DFT results

a two-atom system of uncharged Ni and Bi in free space (lowest-energy electronic solution found) was studied in scalar-relativistic r2SCAN, where its HOMO energy at 1.4 Å equals -5.09 eV, its HOMO energy at 1.5 Å equals -4.83 eV, its HOMO energy at 1.6 Å equals -4.63 eV, its HOMO energy at 1.8 Å equals -4.48 eV, its HOMO energy at 2 Å equals -4.49 eV and its HOMO energy at 2.2 Å equals -5.02 eV.
LuPd3 in Pm-3m (r2SCAN structure) was studied in LAK, where its vF (Fermi-surface average) equals 7.94 ×10⁵ m/s.
Within r2SCAN meta-GGA, Cu at the Hf position in HfZrO4 (HZO) in Pc (total spin moment of 3 μB in the 0 charge state and 2 μB in the -1 charge state) (remark: the same atoms are lower as another defect; the spin is unsure; the host also self-traps holes; such energies were too low in their lab check) is found to have an optical ionization energy (vertical) for hole detrapping from charge 0 of 1.36 eV.
Within r2SCAN on HSE06 geometries, Sc at the Hf position in monoclinic hafnium oxide (charge 0, spin 1/2, about C1 symmetry, nucleus: O with 2 Hf at 2.02 to 2.10 Å and 1 Sc at 2.05 Å, 2.76 Å from the atom with the most spin) (remark: a lower, rearranged state exists) is found to have an eQV_zz/h at the ¹⁷O nucleus of 0.90 MHz and a Voronoi atomic spin population ρ of 0.053 electrons.
Within LAK on r2SCAN geometries, an O atom (bonded to 1 In and 2 Ga at 1.81 to 2.10 Å) in amorphous InGaZnO4 of low density (5.24 g/cm³) (defect-free, quenched sample 7) (remark: such values missed their lab check; a learned potential made the glass) is found to have a ¹⁷O quadrupole coupling constant (C_Q) of 4.11 MHz.
polar orthorhombic (Pca21) Hf0.5Zr0.5O2 with Ba on 3.12% of the cation sites and compensating vacancies on 1.56% of the O sites ((001) film at -2% biaxial strain, one quasi-random Zr16Hf15BaO63 cell, single domain, axis 1 the long one and 3 along the polarization as counted from fluorite) was studied in r2SCAN+rVV10 (remark: not checked against measurements), where its piezoelectric coefficient e31 equals -0.86 C m⁻², its piezoelectric coefficient e32 equals -1.85 C m⁻², its piezoelectric coefficient e15 equals -0.06 C m⁻² and its piezoelectric coefficient e24 equals 0.73 C m⁻².
Slip by 1/2[1-11] on (110) in RuAl in Pm-3m (under 2% tensile biaxial strain in the plane) was studied in r2SCAN meta-GGA (remark: not checked against measurements; this method probably overstates the magnetism), where its unstable stacking fault energy γ_usf with relaxation only normal to the slip plane equals 1087 mJ/m², its fractional slip displacement at the energy maximum, relaxed only along the plane normal equals 0.53, its τ_max (relaxed only along the normal) equals 12.98 GPa and its generalised stacking fault energy at complete slip, with relaxation restricted to the normal direction equals 740 mJ/m².
Within r2SCAN on r2SCAN+rVV10 geometries, a C atom (in CO; bonded to O, and to Ru of the surface) of reacted COS (split into CO (on Ru) and S (on Ru)) on pristine ruthenium (0001) substrate (surface concentration Γ = 0.99 nm⁻²) (remark: other products may be lower) is found to have a Bader effective charge of carbon in the ground state of 0.89 e, a Bader charge on C in the core-hole state, including the charge of the hole of 0.23 e and an adsorbate's uptake of Bader electrons in response to core ionisation (overstates the charge transfer) of 1.07.
Within DD-r2SCAN, an Al substitutional paired with a lattice vacancy in Si (silicon) (total spin moment of 0 μB in the +1 charge state and 1 μB in the 0 charge state) is found to have a (+1/0) level relative to the valence band maximum of 0.18 eV and a (+1/0) level's depth below the conduction band minimum of 0.97 eV.
Within TASK, N vacancy close to the Si(001)/Si2N2O interface (distance to interface 2 = 3.2 Å, in a-Si2N2O, Si coordination number 3) (remark: one site in one model; the same calculation in HSE06 missed its lab check) is found to have a U_eff (q = 0) of -0.57 eV.
Dicarbonyl(methylcyclopentadienyl)(nitrosyl)molybdenum adsorbed on a full inhibitor layer of bis(dimethylamino)dimethylsilane (bound by SiMe2(NMe2)2 → SiC6H17N2* + ½ H2; 2.0 per nm²), less one molecule per cell, on clean (110) surface of molybdenum (1.54 nm² of surface per supercell) was studied in transition-state theory on optB88-vdW//r2SCAN+rVV10 (remark: not checked against measurements; the adsorbed molecule has taken so much charge that it has all but reacted; with estimated vibrations), where its activation energy of non-dissociative desorption at 250 °C (Arrhenius) equals 6.01 eV, its log10 of the rate coefficient for molecular desorption in s⁻¹ at 150 °C equals -50.2, its log10 of the rate coefficient for molecular desorption in s⁻¹ at 250 °C equals -36.5 and its log10 of the rate coefficient for molecular desorption in s⁻¹ at 350 °C equals -27.2.
Adsorbed H* on the (111) facet of Pt (platinum) in Fm-3m (hcp-hollow adsorption of H midway between close-packed steps (type B, triangular microfacet), 3-fold coordinated by terrace Pt, H–H spacing 8.3 Å in the step direction, unreconstructed vicinal (332) with 12.8 Å terraces) was studied in r2SCAN+rVV10 on rescaled PBEsol geometries (remark: not checked against measurements), where its E − E(most stable terrace site) equals 0.15 eV.
Within r2SCAN+rVV10, EtCOOH adsorbed on bare NiSi(010), in the setting Pnma, whose b is the shortest axis (intact molecule, surface coverage 0.89 nm^-2) (remark: the thin slab distorts; the surface is metastable, as it has a lower form; at best metastable, as a reacted form is lower in r2SCAN+rVV10; a bond of the surface opens) is found to have a shortest interfacial O-Ni bond, adsorbate O to substrate Ni of 2.08 Å, a shortest interfacial C-Si bond, adsorbate C to substrate Si of 2.01 Å, a shortest interfacial O-Si bond, adsorbate O to substrate Si of 1.70 Å, a largest change in C–O bond distance upon adsorption of 0.190 Å and a largest change in carbon-carbon bond length on adsorption of 0.014 Å.
Within HSE06 on r2SCAN geometries, a Zn atom (bonded to 4 O; to 5 O without the defect; 2.19 Å from the defect) at an O vacancy (charge +2; the missing O was bonded to 1 In, 1 Ga and 2 Zn; nearest metals Zn at 2.1 Å, Zn at 2.2 Å, In at 2.4 Å, Ga at 2.5 Å and In at 3.0 Å) in amorphous indium gallium zinc oxide with an atomic ratio of In:Ga:Zn = 2:1:3 (remark: such values missed their lab check; a learned potential made the glass) is found to have a ⁶⁷Zn quadrupole coupling constant (C_Q) of -10.9 MHz.
the aqueous-phase hydrolysis of the Si-N linkage by H3O⁺ in the Si(OH)3-N(CH3)2 cluster representing SiCN (3 added explicit waters, c(etchant) = 1 mol/L, along the associative path) was studied in r2SCAN-D4/SMD//B3LYP-D4 (remark: this method missed its lab check; ωB97M-V's Si-N barriers are far below those from measured etch rates), where its free energy of activation ΔG_act (25 °C, max. rise from reactants or any prior minimum) equals 25.5 kJ/mol and its log10 of the Eyring rate constant per bond (s⁻¹) at 25 °C and 1 M etchant equals 8.3.
Within r2SCAN meta-GGA, C trapped at a vacancy of Zr in ZrN in Fm-3m (C next to 1 N, host N displaced off the lattice sites) is found to have a minimum C-N distance of 1.33 Å, an off-center displacement of C from the vacancy at the nearest ideal N site of 0.38 Å and a shortest C–V_Zr distance of 2.7 Å.